DFT results

a-SiO2, one Kr atom, at one cell's bottleneck, in a ring of 9 Si and 9 O atoms, centred 2.58 Å from the nearest atom of the undisturbed glass, closest contact Kr to O 2.84 Å | rev-vdW-DF2 on r²SCAN+rVV10 geometries (remark: not checked against measurements; a learned potential made the glass) | activation energy for permeation, from the gas phase to the top of the easiest path through the glass 0.44 eV | percolation barrier for diffusion through the glass, measured from the deepest site 0.74 eV